- amorphous InGaZnO4, O atom (bonded to 1 In and 2 Ga; 2.67 Å from the defect) at an O vacancy (charge 0; the missing O was bonded to 1 In, 1 Ga and 1 Zn; nearest metals Zn at 1.7 Å, Ga at 1.7 Å, In at 2.5 Å, Ga at 2.6 Å and In at 2.9 Å): LAK on r²SCAN geometries (remark: such values missed their lab check; a learned potential made the glass; includes a lasting rearrangement of the glass) ¹⁷O NMR quadrupolar coupling parameter C_Q 3.83 MHz
- dissociation of adsorbed Al(CH3)Cl into adsorbed Al(CH3) and Cl on Mo(111): harmonic transition-state theory on optB88-vdW//rev-vdW-DF2 (remark: the same calculation in rev-vdW-DF2 missed its lab check on barriers) 200 °C forward rate constant, log10(k/s⁻¹) 10.8, 300 °C forward rate constant, log10(k/s⁻¹) 11.2, 400 °C forward rate constant, log10(k/s⁻¹) 11.4, common logarithm of the rate constant of the back reaction in s⁻¹ per site, at 300 °C and unit coverages 9.0
- OH-terminated amorphous Al2O3 (7.2 OH nm⁻²), reaction O-[C3H9Si]* + Mo(NMe2)4 → O-Mo(NMe2)3* + [C3H9Si]NMe2 (Mo(NMe2)4 = tetrakis(dimethylamido)molybdenum) at a full inhibitor layer of (dimethylamino)trimethylsilane (bound by SiMe3(NMe2) + H* → SiC3H9* + C2H7N; 2.7 per nm²), less one molecule per cell,, 1.11 nm² cell: HSE06-D3(BJ)//r²SCAN+rVV10 (remark: not checked against measurements; an unconfirmed saddle; one patch of a glass that a learned potential made; the slab has a lower form) ETS − E(separated reactants) 1.44 eV, Ea from the adsorbed state 2.45 eV
- otherwise H-covered Si(001)-2×1, reaction Si2H6(g) → SiH3* + SiH3* (dissociative adsorption) at neighbouring atoms of two dimers in one row (bare Si and bare Si), 2.36 nm² cell: transition-state theory on HSE06-D3(BJ)//r²SCAN+rVV10 (remark: r2SCAN+rVV10 missed its lab check on barriers) common logarithm of the barrier-crossing frequency per free site, in s⁻¹, from the gas at 1 Torr and 400 °C 3.6, common logarithm of the barrier-crossing frequency per free site, in s⁻¹, from the gas at 1 Torr and 600 °C 3.3, common logarithm of the barrier-crossing frequency per free site, in s⁻¹, from the gas at 1 Torr and 800 °C 3.1, common logarithm of the barrier-crossing frequency per free site, in s⁻¹, from the gas at 1 Torr and 1000 °C 3.0, log10 of the surface reaction rate constant in s⁻¹, starting from the adsorbed state, at 400 °C 9.5, log10 of the surface reaction rate constant in s⁻¹, starting from the adsorbed state, at 600 °C 10.0
- the reaction Ti(C6H6)(NH2)* → Ti(C6H6)* + NH2* on N/Ti-terminated TiN(100): harmonic transition-state theory on r²SCAN+rVV10//rev-vdW-DF2 (remark: the same calculation in rev-vdW-DF2 missed its lab check on barriers) 200 °C forward rate constant, log10(k/s⁻¹) -2.6, 300 °C forward rate constant, log10(k/s⁻¹) 0.1, 400 °C forward rate constant, log10(k/s⁻¹) 2.0, common logarithm of the rate constant of the back reaction in s⁻¹ per site, at 300 °C and unit coverages 11.4
- slab model of the orthorhombic Pca21 ZrO2 (111) surface (free-standing, 5 cation layers), polar axis c, with 2 × (O replaced by 2 F) on each face per 46 Å² cell: r²SCAN+rVV10 (remark: not checked against measurements; it may have no barrier to the lower form; only metastable) ECoN in cation layer 1 (numbered from the positive face of the polarization) 5.7, ECoN in cation layer 2 (numbered from the positive face of the polarization) 6.2, ECoN in cation layer 3 (numbered from the positive face of the polarization) 6.4, ECoN in cation layer 4 (numbered from the positive face of the polarization) 6.4, ECoN in cation layer 5 (numbered from the positive face of the polarization) 5.9
- Ir(cyclo[CCHCHCHCH])(CH2CHCHCH2) on Ir(211): r²SCAN+rVV10//rev-vdW-DF2 (remark: the same calculation in rev-vdW-DF2 missed its lab check) ΔEf (vs. Ir(s), CH4(g), H2(g)) 6.44 eV
- 5-layer stack of WSe2 in AbA BcB CaC AbA BaB stacking, sites lettered from the bottom, anions in capitals: rev-vdW-DF2 with spin-orbit coupling (remark: not checked against measurements) VB edge position at Γ relative to E_vac on the upper side -5.071 eV, layer 1 contribution to the VBM (layers counted from the bottom) 1 %, layer 2 contribution to the VBM (layers counted from the bottom) 8 %, layer 3 contribution to the VBM (layers counted from the bottom) 32 %, layer 4 contribution to the VBM (layers counted from the bottom) 46 %, layer 5 contribution to the VBM (layers counted from the bottom) 13 %
- gas-phase reaction AlF2 → AlF + F: a collision-limit estimate on PBE0-D3(BJ) (remark: not checked against measurements) log10 of an upper bound on the high-pressure rate constant in s⁻¹ at 200 °C -32.6, log10 of an upper bound on the high-pressure rate constant in s⁻¹ at 300 °C -24.2, log10 of an upper bound on the high-pressure rate constant in s⁻¹ at 400 °C -18.2
- aqueous conversion of [Sn(C3H4N2)(OH)(H2O)]⁺ (trigonal pyramidal, singlet, ligand bound by 1 ring N, protonated at ring N) to [Sn(C3H4N2)(OH)(H2O)2]⁺ (seesaw, singlet, ligand bound by 1 ring N, protonated at ring N), balanced by liquid water; ligand, in any protonation state: imidazole: ωB97M-V/SMD//B3LYP-D4 with 12 explicit outer waters and a learned potential's vibrations (remark: not checked against measurements; unsure by about 10 kJ/mol) standard Gibbs energy change (ΔG°, 25 °C) 16.0 kJ/mol
- gas-phase reaction Al(CH3)ClI → AlI + CH3Cl: r²SCAN-D4//PBE0-D3(BJ) (remark: the same calculation in ωB97M-V missed its lab check on main-group barriers; the program warned about an electronic state) ΔH‡(298 K), single step 406.8 kJ/mol
- isolated neutral Ga–Ge diatomic system, lowest electronic state found, classical scattering by the repulsive part of the potential, Ge striking Ga at rest, by laboratory energy: scalar-relativistic r²SCAN (remark: not checked against measurements) nuclear stopping power per unit atomic number density at 204 eV 373 eV Å², nuclear stopping power per unit atomic number density at 613 eV 715 eV Å², nuclear stopping power per unit atomic number density at 2042 eV 1320 eV Å², nuclear stopping power per unit atomic number density at 6125 eV 2030 eV Å²
- copper (Fm-3m), Ru_Cu + O_i defect complex, 108-site supercell, 4.08 Å apart, sharing 1 host neighbour, O beside 6 Cu: RPBE on rescaled r²SCAN geometries (remark: not checked against measurements) binding energy of the complex (positive if association is favoured) 0.016 eV
- COH* ⟶ CO* + H* at the Ni-terminated (100) facet of δ-phase Ni2Si (lattice constants b < a < c): harmonic transition-state theory on optB88-vdW//rev-vdW-DF2 (remark: the same calculation in rev-vdW-DF2 missed its lab check on barriers) 200 °C forward rate constant, log10(k/s⁻¹) 8.9, 300 °C forward rate constant, log10(k/s⁻¹) 9.6, 400 °C forward rate constant, log10(k/s⁻¹) 10.1, common logarithm of the rate constant of the back reaction in s⁻¹ per site, at 300 °C and unit coverages -6.2
- C DB with three Si nearest neighbours near the interface of SiO2/4H-SiC, polar faces, 0.8 Å into the 4H-SiC from interface 2, the C face, (000-1), of 4H-SiC against SiO2, total charge 0, reaction: among the atoms of C• + HCl, a step that breaks Cl-H and forms Si-Cl and O-H: HISS + transition-state theory with a kT/h prefactor (remark: one path at one site in one model; a more direct path may be much lower; not checked against measurements) lg(kf/s⁻¹), ZPE-corrected, at 125 °C -8.4, lg(kf/s⁻¹), ZPE-corrected, at 400 °C 0.6, log10 k_−1 (k_−1 in s⁻¹, reverse step, ZPE-corrected) at 125 °C 9.3, log10 k_−1 (k_−1 in s⁻¹, reverse step, ZPE-corrected) at 400 °C 11.0
- rutile TiO2, (110) film at -3% biaxial strain, space group Imma: HSE06 on r²SCAN+rVV10 geometries (remark: not checked against measurements; functionals give different space groups) calculated band-gap energy 3.56 eV
- amorphous indium-gallium oxide (1:2 In:Ga), Ga atom (neighbours O at 1.86, 1.90, 1.92, 1.98 and 2.07 Å; nearest metal Ga at 2.87 Å; 4.14 Å from the defect) at an O vacancy (charge +1; the missing O was bonded to 1 In and 2 Ga; nearest metals Ga at 1.5 Å, Ga at 2.1 Å, In at 2.2 Å, Ga at 3.4 Å and Ga at 3.4 Å): r²SCAN (remark: a learned potential made the glass; this form is never the stable one in HSE06) spin-up minus spin-down s-electron count in the atomic PAW sphere 0.001 electrons, p-orbital spin population in the atom's PAW sphere 0.001 electrons, d component of the site-projected spin magnetisation (PAW sphere) 0.001 electrons
- AlN(0001) with every outermost Al atom capped, 75% by NH2 and 25% by NH3, full inhibitor layer of butylphosphonic acid (bound by BuPO3H2 → PC4H10O3* + H*), 1.00 nm² cell, 4.0 molecules per nm²: r²SCAN+rVV10 (remark: one edge is a state of the slab's back; the polar slab has an unscreened field; this layer may not form) HOMO level of the slab relative to vacuum -6.20 eV, slab CBM position on the absolute (vacuum) energy scale -4.28 eV
- ZrO2 (polar orthorhombic Pca2₁) doped with Sr on 3.12% of the cation sublattice and charge-balanced by vacancies on 1.56% of O sites, (001) film at +3% biaxial strain, one quasi-random Zr31SrO63 cell: HSE06 on r²SCAN+rVV10 geometries (remark: not checked against measurements) calculated band-gap energy (counting any defect levels) 4.95 eV
- CCHCHCHCO adsorbed on Pt(111): r²SCAN+rVV10//rev-vdW-DF2 (remark: the same calculation in rev-vdW-DF2 missed its lab check) ΔEf (vs. CH4(g), H2O(g), H2(g)) 5.83 eV
- SiFI3 adspecies on the Si-terminated (011) surface of PtSi (cell axes b < a < c): detailed balance with unit sticking on optB88-vdW//rev-vdW-DF2 (remark: the same calculation in rev-vdW-DF2 missed its lab check on binding energies; a pose with a barely broken bond is lower; some starts fell apart, so it may be short-lived) desorption rate constant at 200 °C, log10(k/s⁻¹) 9.8, desorption rate constant at 300 °C, log10(k/s⁻¹) 11.0, desorption rate constant at 400 °C, log10(k/s⁻¹) 11.9
- gaseous TiHCl3, name: trichlorohydridotitanium: ωB97M-V without VV10//ωB97X-D3(BJ) (remark: not checked against measurements) static isotropic electronic polarizability α_iso 11.9 Å3
- 2H-WSe2 (P63/mmc) with a substitutional Nb_W density of 6.7×10²⁰ cm⁻³ (4.17% of the W sublattice), bulk layered crystal, periodic array of neutral dopants, at the undoped r2SCAN+rVV10 lattice, no spin-orbit coupling: HSE06 on r²SCAN+rVV10 geometries (remark: not checked against measurements) number of mobile holes per impurity atom 1, calculated undoped host band gap 1.497 eV
- (201)[010] symmetric tilt grain boundary in θ-CuAl2: PBEsol + Landauer transport (remark: the same calculation in r2SCAN missed its lab check on pure metals' clean boundaries; may include another fault beside the boundary) specific resistance 0.832 fΩ m², mean electron reflection probability 45.0 %, areal Landauer conductance 0.5410 ×10¹⁵ S/m²